{"compound": "the transition state of the gas-phase protolysis Sb(N(CH3)2)3 + CH3OH → Sb(N(CH3)2)2(CH3O) + HN(CH3)2", "system": "singlet path", "method": "ωB97X-D3(BJ)", "d(Sb–N) of the breaking bond [Å]": 2.17, "Sb-N Mayer bond order (breaking bond)": 0.65, "d(H–O) of the breaking bond [Å]": 1.28, "H-O Mayer bond order (breaking bond)": 0.44, "length of the forming Sb–O bond [Å]": 2.47, "Mayer's bond order for the nascent antimony-oxygen bond": 0.33}